With GGA-PBEsol, we obtain for V4CoOs3 (space group Im-3m) a Ku of 0.000 MJ/m³, an atomic orbital magnetic moment (most magnetic element) of 0.063 μB, a ΔE_mix vs. Pm-3m VCo and Pm-3m VOs of -17.27 meV/atom, a ν_VRH of 0.329, a polycrystalline P-wave velocity of 5.769 km/s and a transverse sound velocity vt of the polycrystalline aggregate of 2.913 km/s.
Calculations on GaAlFe₆Si₄ (space group P6/mmm) with GGA-PBEsol yield a Ku of 1.249 MJ/m³, an atomic orbital magnetic moment (most magnetic element) of 0.049 μB, a ΔE_mix vs. P6/mmm Fe₃GaSi₂ and P6/mmm Fe₃AlSi₂ of -0.692 meV/atom, a ν_VRH of 0.259, a polycrystalline P-wave velocity of 7.467 km/s and a transverse sound velocity vt of the polycrystalline aggregate of 4.259 km/s.
With LDA, we obtain for Fe3As (space group Pm-3m) (remark: doubtful) a Ku of 0.000 MJ/m³, an atomic orbital magnetic moment (most magnetic element) of 0.047 μB and a ν_VRH of 0.445.